First-principles data

formula  symmetry  system  theory  remark  result
InGaO3  R3c  neutral hydrogen interstitial (H_{i}), 40 atoms per supercell  r²SCAN  -  largest atomic shift in the host crystal 0.207 Å
Sn2PtS5Se  P3m1  antimony-for-tin substitution (Sb_{Sn}) (next to 3 S and 3 Se), 25% Sb-doped  rev-vdW-DF2  -  length of lattice vector a 3.675 Å; cell length c 16.90 Å; mean distance between the dopant and its 6 nearest neighbours 2.703 Å; relative change in volume per atom 0.396 %
AgIr  P4/mmm  -  LDA  doubtful  highest spin moment of any atom 0.000 Bohr magnetons
TiAu2  I4/mmm  (100) surface, 3.4 Å film  GGA-PBEsol  -  electron work function 4.83 eV
NbWSe4  Cm  sheet, layer count 2  PBE+D3(BJ)  -  electron work function 5.41 eV
InGaN2  P-4m2  Si substituting for Ga, under -2% of biaxial strain in the (001) plane, 1 in 8  GGA-PBE  doubtful  energy of substitution -1.05 eV
Zn6S5Se  P3m1  chlorine-for-sulfur substitution (Cl_{S}) (site 3 of 5), substitution level 1/20  PET-MAD-S 1.6+D3(BJ) (machine-learned potential)  -  energy of substitution 0.58 eV
ordered InTe0.5Se0.5  R3m  -  r²SCAN+D3(BJ)  -  electron effective mass m* 0.08 m0
W2CrMoO12  Pmm2  -  GGA-PBEsol  -  average volume per atom 13.6 Å3/atom
Cd2SeTe  P3m1  -  HSE06@PBE  -  theoretical minimum direct band gap 0.936 eV
PdSbSe  P213  neutral N interstitial, 24-atom cell, from the pure elements  GGA-PBEsol  -  formation energy 2.75 eV
LiCl  Immm  neutral Cl interstitial, under +1.5% of biaxial strain in the (110) plane, 54-atom cell, Cl-rich  GGA-PBE  doubtful: it includes the strain energy of another functional's geometry  formation energy 2.78 eV
ordered AlP0.2As0.8(11-20) surface  R3m  4.0 Å thick  WC  doubtful: it includes the strain energy of another functional's geometry  surface energy σ 0.67 J/m2
TiCo2Al2(110) surface  I4mm  6.0 Å thick  revPBE  -  electron work function 4.16 eV
MgZn3O4  -  (010) film, about 8 Å thick ({110} on the underlying tetragonal axes), with Cu for the outermost Zn  GGA-PBE  -  highest spin moment of any atom 0.231 Bohr magnetons
WS2  -  neutral missing tungsten atom (v_{W}) in a sheet, biaxial strain ε_∥ = +1.2%, cell size 36 atoms  HSEsol  -  CBM depth below vacuum 5.40 eV